Calculated properties

With PBEsol, we obtain for orthorhombic GeSiO4 (#20) (under biaxial strain of +0.5% in the (010) plane) (remark: without LO-TO splitting) a maximum zone-center phonon frequency (no LO-TO splitting) of 1096 1/cm.